Calculated properties

* a-InGaZnO (In:Ga:Zn = 3:1:2), Zn atom (bonded to 4 O; 3.74 Å from the defect) at an O vacancy with one H 2.1 Å away (charge -1; as H on metal; the missing O was bonded to 3 In; the metals nearest to the vacant site are In at 1.8 Å, In at 2.1 Å, In at 2.5 Å, In at 3.7 Å and In at 3.7 Å): HSE06 on r2SCAN geometries (remark: such values missed their lab check; a learned potential made the glass; the structure isn't a minimum in HSE06; it may ionize in a larger cell; metals trap two of the electrons, and in HSE06 such forms are almost never as stable as charge +1) ⁶⁷Zn quadrupole coupling C_Q (eQV_zz/h) -31.6 MHz
* α-cristobalite SiO2(101) with 4.9 single silanols per nm², reaction O-H* + LaCp3 → O-La(C5H5)2* + CpH (first ligand exchange), 1.63 nm² cell: HSE06-D3(BJ)//r2SCAN+rVV10 calculated electronic gap of the thin slab model with its surface states prior to the reaction step 7.75 eV, vacuum-referenced highest occupied level of the unreacted slab -9.20 eV, vacuum-aligned lowest empty level of the slab before the surface reaction -1.44 eV, calculated band gap of the thin slab at the transition state (surface states included) 4.07 eV, calculated thin-slab band gap including surface states after the reaction and removal of any gaseous product 4.46 eV, E$_{HOMO}$ (slab, vs. vacuum, after reaction, any gas product removed) -5.98 eV
* BN [No. 216], As$_\text{i}$ diffusion, path: the lowest for long-range travel, charge -1: r²SCAN (remark: a rival form or path lies close; not checked against measurements) pressure derivative of the migration barrier, dE_m/dP 0.2 Å3, biaxial strain sensitivity of the activation energy for migration, (001) plane, tension positive, signed minimum over orientations -231 meV/%, rate of change of the diffusion barrier with equibiaxial tensile strain in the (001) plane, highest value over orientations 275 meV/%, lowest (signed) strain coefficient of the migration energy among orientations, under uniaxial tension along [110] -165 meV/%, upper limit over orientations of the slope of hopping barrier versus tensile strain, uniaxial loading along [110] 183 meV/%
* θ-Al2O3 [C2/m], Mg on Al's site next to Si on Al's site, charge -1, spin 1/2, on the Al site with 4 O at a mean 1.77 Å and the Al site with 6 O at a mean 1.93 Å, about C1 symmetry, nucleus: Mg with 6 O at 2.00 to 2.13 Å, part of the defect, 3.36 Å from the atom with the most spin: HSE (remark: this charge is never the stable one; the isotropic part lacks core polarization) isotropic hyperfine constant a(²⁵Mg) -0.08 MHz, anisotropic ²⁵Mg hyperfine coupling constant b (A∥ = a + 2b) -0.05 MHz
* W [No. 223], Rh diffusing by the vacancy mechanism, on W's site, paired with a vacancy of W: r²SCAN q$_{Bader}$(Rh) at the transition state -0.89 e, Rh magnetic moment at the saddle point 0 μB, transition-state relaxation volume -8.1 Å3, d$_{min}$(Rh-W) at the TS 2.51 Å
* amorphous Ga-Zn mixed oxide with a molar Ga-to-Zn ratio of 2:1, O atom (bonded to 3 Ga; 1.93 Å from the defect) at interstitial H (charge +1; as a hydroxyl; nearest metals Zn at 2.3 Å, Ga at 2.4 Å, Ga at 2.9 Å, Zn at 3.0 Å and Ga at 3.1 Å): r²SCAN (remark: not checked against measurements; a learned potential made the glass; includes a lasting rearrangement of the glass; without the cell's charged background, about 0.2 eV higher per unit of positive charge; with the core hole its sign may differ) initial-state ΔBE(O 1s) vs. the O mean in the defect-free film 0.90 eV, initial-state O 1s core-level shift (CLS) from the same atom's binding energy in the pristine structure 0.23 eV
* β-Si$_{3}$N$_{4}$(0001) functionalized with 6.0 NH$_{2}$ and 6.0 NH per square nanometer, reaction N-InMe(NH2)* + NH3 → N-In(NH2)2* + CH4 (co-reactant's ligand exchange; following N-H* + InMe3 → N-InMe2* + CH4 and then N-InMe2* + NH3 → N-InMe(NH2)* + CH4; the grafted In is bonded to one N and two NH2 of the surface), 1.50 nm² cell: transition-state theory on HSE06-D3(BJ)//r2SCAN+rVV10 (remark: r2SCAN+rVV10 missed its lab check on barriers) log10 of the first-order rate constant in s⁻¹ for barrier crossing from the adsorbed state at 300 °C -0.9, log10 of the first-order rate constant in s⁻¹ for barrier crossing from the adsorbed state at 400 °C 1.1
* amorphous In-Zn mixed oxide with a molar In-to-Zn ratio of 2:1, O atom (bonded to 3 In and 1 Zn; 3.36 Å from the defect) at interstitial H (charge +1; as a hydroxyl; nearest metals Zn at 2.5 Å, In at 2.6 Å, In at 2.6 Å, Zn at 2.7 Å and In at 2.8 Å): r²SCAN (remark: such values missed their lab check; a learned potential made the glass) ¹⁷O quadrupolar coupling constant C_Q -1.73 MHz, EFG asymmetry parameter η 0.85
* gas-phase abstraction from IrH(PF$_{3}$)$_{4}$ by atomic hydrogen to form Ir(PF$_{3}$)$_{4}$ and H$_{2}$: ωB97X-D3(BJ) r(Ir–H) of the reacting bond in the first reactant 1.63 Å, MBO of the reacting Ir–H bond in reactant 1 0.72, Hirshfeld charge q_Ir in reactant 1 -0.23 e
* the reaction SiH3Cl* → SiH2Cl* + H* on Si-terminated CoSi2(111) precovered with 1.3 iPr-amd per nm², 1.49 nm² cell, iPr-amd: N,N'-diisopropylacetamidinate: RPBE//rev-vdW-DF2 (remark: the clean surface's cell may differ in width; DFT didn't follow the whole path; the clean surface's value is doubtful; it binds differently on the clean surface) ΔE$_{a}$,app (covered − clean), with gas-phase reference states 0.92 eV
* wurtzite GaN [No. 186], Rh substitutional on Ga, charge 0, spin 1, about C3v symmetry, nucleus: Ga with 4 N at 1.94 to 1.96 Å, 3.22 Å from the atom with the most spin, mean of 3 alike: r2SCAN on HSE06 geometries (remark: the isotropic part lacks core polarization; in a test radical the isotropic part was over 25% off the all-electron value) isotropic hf interaction constant a of ⁶⁹Ga 21.2 MHz, Ga-69 dipolar hyperfine constant A$_{dip}$ (A∥ = A$_{iso}$ + 2A_dip) 1.42 MHz
* gaseous MoO2(OiPr), name: isopropoxodioxomolybdenum: G0W0@ωB97X-D3(BJ)//ωB97X-D3(BJ) (remark: not checked against measurements) negative of the energy of occupied level 1 relative to vacuum, counted from the highest, degenerate levels grouped 8.9 eV, negative of the energy of occupied level 2 relative to vacuum, counted from the highest, degenerate levels grouped 11.1 eV, negative of the energy of occupied level 3 relative to vacuum, counted from the highest, degenerate levels grouped 11.4 eV, negative of the energy of occupied level 4 relative to vacuum, counted from the highest, degenerate levels grouped 12.1 eV, negative of the energy of occupied level 5 relative to vacuum, counted from the highest, degenerate levels grouped 12.5 eV, negative of the energy of occupied level 6 relative to vacuum, counted from the highest, degenerate levels grouped 12.7 eV
* diffusion of F along the Σ9 (221)[1$\bar{1}$0] symmetric tilt grain boundary of fcc Rh: RPBE (remark: the same calculation in r2SCAN missed its lab check) energy of F in the substitutional position above its ground-state configuration there 0.00 eV, energy of the F–vacancy complex on Rh sites above the most stable F configuration there 0.80 eV, energy of the F interstitial relative to the lowest-energy F configuration there 0.49 eV
* monoclinic ZrO2 [P21/c], Ge on Zr's site next to N on O's site, charge 0, spin 1/2, on the O site with 3 Zr at a mean 2.09 Å, about C1 symmetry, nucleus: O with 3 Zr at 2.03 to 2.17 Å, 3.01 Å from the atom with the most spin: PBEsol on HSE06 geometries (remark: this charge is never the stable one) ¹⁷O Fermi contact term -3.51 MHz, A$_{dip}$(¹⁷O) (A∥ = A$_{iso}$ + 2A_dip) -3.99 MHz, C$_{Q}$(¹⁷O) -0.69 MHz, atomic spin population (Voronoi partitioning) 0.026 electrons
* an O vacancy holding one H in amorphous In-W oxide (In:W = 14:1), mean over sites: DD-PBE0 (remark: a learned potential made the glass; not checked against measurements; only 4 of 12 sites gave a value; in r2SCAN it would probably ionise first at some sites) lowest single-hop barrier (charge +1, the O about the H rearrange) 0.48 eV
* 4H-SiC [P63mc], As on Si's site next to interstitial H, on the quasi-cubic site of Si, net spin 0 μB at charge +2 and 1 μB at charge +1, in a metastable form at charge +2: DD-r2SCAN (remark: one charge is never the lowest (negative U); the pair isn't bound at some charges; one vibration describes it poorly; such barriers missed their lab check, and real ones can be far lower) height of the crossing point above the initial-state minimum in the configuration coordinate diagram, hole capture at q = +1 0.25 eV
* alpha-quartz GeO$_{2}$ [No. 152], interstitial H next to a Hf substitutional on Ge, charge 0, spin 1/2, about C1 symmetry, nucleus: H with 1 O at 0.98 Å, part of the defect, 2.73 Å from the atom with the most spin: DD-PBE0 on HSE06 geometries (remark: this charge is never the stable one) ¹H isotropic hyperfine coupling constant 16.3 MHz, T(¹H) (A∥ = A$_{iso}$ + 2T) 8.50 MHz, atomic spin population (Voronoi partitioning) 0.016 electrons
* a-InGaZnO (In:Ga:Zn = 5:1:6), O atom (bonded to 1 In and 2 Zn at 1.94 to 2.15 Å), defect-free, quenched sample 7: r2SCAN with semicore states (remark: such values missed their lab check; a learned potential made the glass) ¹⁷O quadrupolar coupling constant C_Q -3.34 MHz
* amorphous Ga-Zn oxide (Ga:Zn = 5:1), Ga atom (bonded to 4 O; 3.26 Å from the defect) at an O vacancy (charge +2; the missing O was bonded to 3 Ga; nearest metals Ga at 2.2 Å, Ga at 2.3 Å, Ga at 2.4 Å, Ga at 2.9 Å and Ga at 3.3 Å): HSE06 on r2SCAN geometries (remark: such values missed their lab check; a learned potential made the glass) C_Q(⁷¹Ga) -22.0 MHz
* HfZrO4 [Pc], Rh on Hf's site, net spin 0 μB at charge -1 and 1 μB at charge -2: HISS (remark: such values missed their lab check) vertical optical emission energy, conduction band to defect, charge -1 before capture 0.79 eV, vertical excitation energy from the defect level to the CBM, initial charge state -2 3.97 eV
* amorphous In-Ga mixed oxide with a molar In-to-Ga ratio of 1:1, In atom (bonded to 5 O; 2.78 Å from the defect) at interstitial H (charge +1; as a hydroxyl; nearest metals Ga at 2.4 Å, Ga at 2.7 Å, In at 2.8 Å, In at 2.8 Å and In at 2.8 Å): HSE06 on r2SCAN geometries (remark: such values missed their lab check, which had only other elements; a learned potential made the glass) QCC C_Q for In-115 184 MHz
* hexagonal La$_{2}$O$_{3}$ [No. 164], Hf substitutional on La, net spin 1 μB at charge 0 and 0 μB at charge -1, in a metastable form at charge 0: r²SCAN (remark: one charge is never the lowest (negative U); the host also self-traps holes; such energies were too low in their lab check) E$_{em}$ for hole capture at q = -1 (vertical, if radiative) 3.40 eV
* uncharged 180° domain wall in an SnS-type monolayer of Ge2SSe (Ge and S above, Ge and Se below), started between two rows, two walls per 6 cells: GGA-PBEsol (remark: not checked against measurements; the wall may be at a saddle, and functionals differ widely) σ$_{DW}$ (negative if stripe domains are more stable) 43.23 meV/Å, polar displacement ratio u$_{max}$/u$_{0}$ (peak between walls over uniform layer) 0.83
* N$_{2}$H$_{4}$* → NH$_{2}$NH* + H* on Mo(321) precovered with 6.3 Br/nm², 1.11 nm² cell: harmonic transition-state theory on optB88-vdW//rev-vdW-DF2 (remark: the same calculation in rev-vdW-DF2 missed its lab check on clean surfaces' barriers; the barrier may be too high, as the path starts above the reactants' lowest state; any barrier to entering the layer is left out) log10 of the reactive uptake coefficient at 300 °C, excluding site blocking by the layer 0.0